First-principles data

Crystal & Symmetry & Method & CBM effective mass [m₀] \\
\hline
CsK2In3Cl6 & C2/m & r2SCAN+rVV10 & 0.62 \\